Simulation summary

With transition-state theory on optB88-vdW//r²SCAN+rVV10, we obtain for the reaction O-H* + Hf(MeCp)2Me(OMe) → O-Hf(MeCp)2(OMe)* + CH4 (Hf(MeCp)2Me(OMe) = methoxo(methyl)bis(methylcyclopentadienyl)hafnium) at a full inhibitor layer of butanethiol (bound by BuSH + OH* → C4H9S* + H2O; 3.3 per nm²), less one molecule per cell, on amorphous HfO2 with 6.7 OH per nm² (1.19 nm² cell, gas at 10 Pa) (remark: not checked against measurements; one patch of a glass that a learned potential made; with estimated vibrations) a log10 of the forward rate constant from the adsorbed state (s⁻¹) at 250 °C of 4.5.
Calculations on the reaction N-H* + RuCpEt(CO)2 → N-RuEt(CO)2* + CpH (RuCpEt(CO)2 = dicarbonyl(cyclopentadienyl)(ethyl)ruthenium) at a full inhibitor layer of acetic acid (bound by AcOH + NH2* → C2H3O2* + NH3; 4.3 per nm²) on amorphous Si3N4 with 4.3 NH2 and 4.3 NH per nm² (1.16 nm² cell, gas at 10 Pa) with transition-state theory on optB88-vdW//r²SCAN+rVV10 (remark: not checked against measurements; its edge-sharing tetrahedra may be unusually reactive; one patch of a glass that a learned potential made; the slab has a lower form; with estimated vibrations) yield a log10 of the forward rate constant from the adsorbed state (s⁻¹) at 250 °C of -13.6.